Computed values

Compound	Space group	Theory	Result
TeSeO	P21/m	r2SCAN+rVV10	abs(C_Q) for O 6.87 MHz; highest-frequency O NQR line 1.99 MHz
Pb₂Cu(OH)₂Br₃	I4₁/acd, tetragonal	r2SCAN+rVV10	abs(C_Q) for H 0.281 MHz; highest-frequency H NQR line 0.211 MHz
Cs₂CaP₂O₆	R3̄m, rhombohedral	r²SCAN	abs(C_Q) for O 5.05 MHz; highest-frequency O NQR line 1.49 MHz
Ca₂Ta₂O₆F	Fd3̄m, cubic	r²SCAN	abs(C_Q) for Ta 1407 MHz; highest-frequency Ta NQR line 302 MHz; O-site V_zz -0.72 ×10²¹ V/m²; EFG asymmetry parameter η at the O site 0.81; abs(C_Q) for O 0.446 MHz; highest-frequency O NQR line 0.122 MHz
TiVC₂	P6₃/mmc, hexagonal	r²SCAN	abs(C_Q) for V 3.10 MHz; highest-frequency V NQR line 0.665 MHz; C-site V_zz 0.95 ×10²¹ V/m²; EFG asymmetry parameter η at the C site 0.00
CsCe₂CuS₄	Cmcm, orthorhombic	r2SCAN+rVV10	abs(C_Q) for Cu 12.2 MHz; highest-frequency Cu NQR line 6.12 MHz
LaCoSn3	I4mm	r²SCAN	abs(C_Q) for Co 30.2 MHz; highest-frequency Co NQR line 6.46 MHz
Mn2N	C2/m	r²SCAN	abs(C_Q) for N 0.410 MHz; highest-frequency N NQR line 0.376 MHz
MgCrB₄	I4̄m2, tetragonal	r²SCAN	abs(C_Q) for Cr 11.8 MHz; highest-frequency Cr NQR line 6.41 MHz
Au₃GaBi₂	Imm2, orthorhombic	r²SCAN	abs(C_Q) for Bi 145 MHz; highest-frequency Bi NQR line 24.2 MHz
SrNi	R3̄m, rhombohedral	r2SCAN+rVV10	abs(C_Q) for Ni 10.1 MHz; highest-frequency Ni NQR line 5.04 MHz
MgMnSb₂S₄Br₂	C2/m, monoclinic	r2SCAN+rVV10	abs(C_Q) for Mn 25.5 MHz; highest-frequency Mn NQR line 7.61 MHz; Sb-site V_zz -20.9 ×10²¹ V/m²; EFG asymmetry parameter η at the Sb site 0.09; abs(C_Q) for Sb 275 MHz; highest-frequency Sb NQR line 82.2 MHz
Y₄InAsTe₂	P2/m, monoclinic	r2SCAN+rVV10	abs(C_Q) for As 15.1 MHz; highest-frequency As NQR line 7.58 MHz
AmOS	Cmce, orthorhombic	r²SCAN	abs(C_Q) for S 41.2 MHz; highest-frequency S NQR line 20.6 MHz
Cu2CoCl5	Cm	r2SCAN+U+rVV10	abs(C_Q) for Co 74.2 MHz; highest-frequency Co NQR line 15.4 MHz
TiNbRu₂	P4/mmm, tetragonal	r²SCAN	abs(C_Q) for Nb 11.4 MHz; highest-frequency Nb NQR line 1.89 MHz; Ru-site V_zz 2.50 ×10²¹ V/m²; EFG asymmetry parameter η at the Ru site 0.00; abs(C_Q) for Ru 27.8 MHz; highest-frequency Ru NQR line 8.34 MHz